DFT results

PBEsol run on tetragonal InTe [I4/mcm], +4.5% shear strain between [001] and [100] finished: energy difference ΔE with respect to the unstrained lattice = 3.582 meV per atom, τ = 0.825 GPa
Tersoff (force field) run on 3C-SiC [F-43m], -1% biaxial strain in the (111) plane finished: energy difference ΔE with respect to the unstrained lattice = 3.921 meV per atom, average in-plane normal stress (+ tensile, − compressive) = -6.350 GPa
SevenNet-l3i5 (machine-learned potential) run on fluorite-type NiSi2, -2% equibiaxial strain in (111) finished: energy difference ΔE with respect to the unstrained lattice = 3.515 meV per atom, average in-plane normal stress (+ tensile, − compressive) = -1.919 GPa
SevenNet-l3i5 (machine-learned potential) run on In2AlGaN4 [P3m1], under uniaxial strain of +0.8% in the [11-20] direction finished: energy difference ΔE with respect to the unstrained lattice = 0.484 meV per atom, stress along the uniaxial loading direction (positive for tension) = 1.422 GPa
SevenNet-l3i5 (machine-learned potential) run on AuBe5-type ZrNi5 [F-43m], +1.2% biaxial strain in the (111) plane finished: energy difference ΔE with respect to the unstrained lattice = 3.306 meV per atom, average in-plane normal stress (+ tensile, − compressive) = 3.459 GPa
SevenNet-0+D3(BJ) (machine-learned potential) run on NaFeO2 [C2/m], +1% biaxial strain in (100), no Poisson relaxation finished: energy difference ΔE with respect to the unstrained lattice = 1.812 meV per atom, average in-plane normal stress (+ tensile, − compressive) = 2.660 GPa
PBE run on Cu6InSn [P4/mmm], +1% biaxial strain in the (001) plane (remark: doubtful) finished: energy difference ΔE with respect to the unstrained lattice = 1.370 meV per atom
GFN1-xTB (tight binding) run on Sn [Imma], -4.5% biaxial strain in the (001) plane, other dimensions held (remark: doubtful) finished: energy difference ΔE with respect to the unstrained lattice = 90.61 meV per atom, average in-plane normal stress (+ tensile, − compressive) = -16.04 GPa
PET-OMAD-S+D3(BJ) (machine-learned potential) run on beta-Si3N4, +2% equibiaxial strain in (11-20) finished: energy difference ΔE with respect to the unstrained lattice = 11.30 meV per atom, average in-plane normal stress (+ tensile, − compressive) = 8.582 GPa
GFN1-xTB (tight binding) run on ordered AlP0.25As0.75 [Pmm2], +3% biaxial strain in (001), no Poisson relaxation finished: energy difference ΔE with respect to the unstrained lattice = 16.58 meV per atom, average in-plane normal stress (+ tensile, − compressive) = 3.816 GPa
PET-OMat-S (machine-learned potential) run on Mo3TlTe3 [P63/m], under uniaxial strain of -0.75% in the [11-20] direction finished: energy difference ΔE with respect to the unstrained lattice = 0.115 meV per atom, stress along the uniaxial loading direction (positive for tension) = -0.218 GPa
PET-MAD-S 1.6 (machine-learned potential) run on InAlPAs [Pmm2], applied [100]–[001] shear of +4.5% finished: energy difference ΔE with respect to the unstrained lattice = 7.320 meV per atom, τ = 2.138 GPa
PBE run on Ag6InSn [P4/mmm], +3% equibiaxial strain in (001) (remark: doubtful) finished: energy difference ΔE with respect to the unstrained lattice = 3.267 meV per atom
CHGNet 0.3.0+D3(BJ) (machine-learned potential) run on Sr2NCl [R-3m], +2% biaxial strain in the (0001) plane finished: energy difference ΔE with respect to the unstrained lattice = 4.636 meV per atom, average in-plane normal stress (+ tensile, − compressive) = 1.537 GPa
MACE-MPA-0 (machine-learned potential) run on CoNi7Al8 [Pmmm], +0.5% equibiaxial strain in (001) finished: energy difference ΔE with respect to the unstrained lattice = 0.327 meV per atom, average in-plane normal stress (+ tensile, − compressive) = 0.884 GPa
PET-OMAD-S (machine-learned potential) run on Zr3WRu2Si3 [Amm2], +3% biaxial strain in (001), no Poisson relaxation finished: energy difference ΔE with respect to the unstrained lattice = 34.85 meV per atom, average in-plane normal stress (+ tensile, − compressive) = 11.02 GPa
PBE+D3 run on ordered In0.5Al0.5P [P3m1], +1% equibiaxial strain in (0001) finished: energy difference ΔE with respect to the unstrained lattice = 2.186 meV per atom, average in-plane normal stress (+ tensile, − compressive) = 1.510 GPa
GFN1-xTB (tight binding) run on ordered In0.2Ga0.8As [Imm2], -1% equibiaxial strain in (001) finished: energy difference ΔE with respect to the unstrained lattice = 1.258 meV per atom, average in-plane normal stress (+ tensile, − compressive) = -0.844 GPa
PET-OMAD-S (machine-learned potential) run on Co3NiSi4 [R3], -3% biaxial strain in (0001), no Poisson relaxation finished: energy difference ΔE with respect to the unstrained lattice = 34.18 meV per atom, average in-plane normal stress (+ tensile, − compressive) = -18.45 GPa
r²SCAN run on ordered Hf0.2Zr0.8O2 [I4/m], +1.5% equibiaxial strain in (100) finished: energy difference ΔE with respect to the unstrained lattice = 7.673 meV per atom, average in-plane normal stress (+ tensile, − compressive) = 7.326 GPa
MS2 run on zinc blende Si0.5Ge0.5, -1.6% equibiaxial strain in (110) finished: energy difference ΔE with respect to the unstrained lattice = 7.308 meV per atom, average in-plane normal stress (+ tensile, − compressive) = -3.387 GPa
PBE run on Zn2SnGeO6 [R3], +2% biaxial strain in the (0001) plane finished: energy difference ΔE with respect to the unstrained lattice = 9.692 meV per atom, average in-plane normal stress (+ tensile, − compressive) = 7.038 GPa
PBE+D3(BJ) run on Sb4S3Te3 [C2/m], +1.2% uniaxial strain along [001] finished: energy difference ΔE with respect to the unstrained lattice = 0.641 meV per atom, stress along the uniaxial loading direction (positive for tension) = 0.625 GPa
PET-OMAD-S (machine-learned potential) run on WMo2S6, sheet, biaxial strain ε∥ = +2.4% finished: energy difference ΔE with respect to the unstrained lattice = 16.79 meV per atom, mean in-plane 2D stress (positive = tensile) = 3.747 N/m
r²SCAN run on cubic SrTiO3 [Pm-3m], +3% biaxial strain in (001), no Poisson relaxation finished: energy difference ΔE with respect to the unstrained lattice = 27.28 meV per atom, average in-plane normal stress (+ tensile, − compressive) = 11.63 GPa
PBE run on alpha-quartz SiO2 [P3221], uniaxial ε_[0001] = +3%, ε⊥ = 0 finished: energy difference ΔE with respect to the unstrained lattice = 2.775 meV per atom, stress along the uniaxial loading direction (positive for tension) = 2.587 GPa
optB88-vdW run on ordered Sn0.25Ge0.75O2 [P2], under uniaxial strain of +1% in the [001] direction finished: energy difference ΔE with respect to the unstrained lattice = 0.878 meV per atom, stress along the uniaxial loading direction (positive for tension) = 2.702 GPa
MACE-MPA-0 (machine-learned potential) run on CdZnIn4O8 [F-43m], +2% equibiaxial strain in (110) finished: energy difference ΔE with respect to the unstrained lattice = 7.332 meV per atom, average in-plane normal stress (+ tensile, − compressive) = 4.163 GPa
MACE-MPA-0 (machine-learned potential) run on ZnSnO3 [R32], -2% equibiaxial strain in (0001) finished: energy difference ΔE with respect to the unstrained lattice = 9.217 meV per atom, average in-plane normal stress (+ tensile, − compressive) = -6.336 GPa
PBEsol run on K2SbNbO6 [P4/mmm], -0.8% biaxial strain in the (001) plane finished: energy difference ΔE with respect to the unstrained lattice = 2.620 meV per atom, average in-plane normal stress (+ tensile, − compressive) = -3.620 GPa
PBEsol run on Fe6CoPt [P4/mmm], +3% biaxial strain in (001), no Poisson relaxation (remark: doubtful) finished: energy difference ΔE with respect to the unstrained lattice = 27.11 meV per atom
PBE run on TiSiO4 [Cmmm], -1.6% equibiaxial strain in (010) finished: energy difference ΔE with respect to the unstrained lattice = 11.88 meV per atom, average in-plane normal stress (+ tensile, − compressive) = -12.63 GPa